Calculated properties

| crystal | symmetry | functional | enthalpy of mixing ΔH$_{mix}$ with respect to pure Im-3m molybdenum and Im-3m tantalum [meV per atom] | polycrystalline Poisson's ratio ν (Hill average) | longitudinal wave velocity of the polycrystalline aggregate [km/s] | transverse acoustic velocity v$_T$ in polycrystalline form [km/s] | θ$_D$ from elastic constants [K] |
|---|---|---|---|---|---|---|---|
| Ta$_3$Mo$_5$ intermetallic | Im-3m | MACE-MPA-0 (machine-learned potential) | -157.1 | 0.354 | 5.648 | 2.685 | 352.6 |